DFT results

According to DFT (r2SCAN), intermetallic Fe2RhAu (I4/mmm, #139) has a magnitude of the Fe spin magnetic moment with spin-orbit coupling of 3.25 μ_B, a magnitude of the Rh spin magnetic moment with spin-orbit coupling of 0.83 μ_B and a total spin moment M_spin with spin–orbit coupling (SOC) of 7.18 μB per formula unit. At the DFT (r2SCAN) level, K2PuAs2O6 (C2/m) shows a magnitude of the Pu spin magnetic moment with spin-orbit coupling of 3.37 μ_B and a total spin moment M_spin with spin–orbit coupling (SOC) of 3.83 μB per formula unit. According to r2SCAN+rVV10, URbOBr4 (C2/m, #12) has a magnitude of the U spin magnetic moment with spin-orbit coupling of 0.86 μ_B. At the DFT (r2SCAN) level, the hafnium manganese copper phosphide Hf4MnCuP2 (Pm, #6) shows a magnitude of the Mn spin magnetic moment with spin-orbit coupling of 2.65 μ_B and a total spin moment M_spin with spin–orbit coupling (SOC) of 2.38 μB per formula unit. At the DFT (r2SCAN) level, NaSrAmWO6 (Cm) shows a magnitude of the Am spin magnetic moment with spin-orbit coupling of 5.25 μ_B and a total spin moment M_spin with spin–orbit coupling (SOC) of 5.84 μB per formula unit. According to DFT (r2SCAN), the rubidium neptunium fluoride RbNp2F8 (C2/m, #12) has a magnitude of the Np spin magnetic moment with spin-orbit coupling of 2.93 μ_B and a total spin moment M_spin with spin–orbit coupling (SOC) of 6.74 μB per formula unit. At the DFT (r2SCAN) level, MnAgAu4Al2 (R-3m) shows a magnitude of the Mn spin magnetic moment with spin-orbit coupling of 4.02 μ_B. At the DFT (r2SCAN) level, GdPuMn2As2O2 (P4mm) shows a magnitude of the Gd spin magnetic moment with spin-orbit coupling of 6.81 μ_B, a magnitude of the Pu spin magnetic moment with spin-orbit coupling of 4.15 μ_B, a magnitude of the Mn spin magnetic moment with spin-orbit coupling of 3.80 μ_B and a total spin moment M_spin with spin–orbit coupling (SOC) of 2.14 μB per formula unit.